Calculated properties

4H-SiC [P63mc], Au on C's site, 4H polytype, hexagonal (h) C site, charge +1 / r2SCAN meta-GGA / dNN(Au–Si) 2.24 Å / spring constant for stretching between gold and the closest silicon atom 16.6 eV/Å² / 2nd to 4th shortest Au–Si interatomic distance 2.27 Å / bond-stretching force constant between gold and each of its 2nd to 4th closest silicon atoms 12.6 eV/Å²